First-principles data

| crystal | symmetry | system | method | volume [Å³ per atom] |
|---|---|---|---|---|
| orthorhombic GeO8Si2Sn | No. 35 | uniaxial strain ε = +1.2% along [100] | MACE-MPA-0+D3(BJ) (machine-learned potential) | 9.4 |
| rhombohedral BiPb | No. 166 | - | LAK | 35.0 |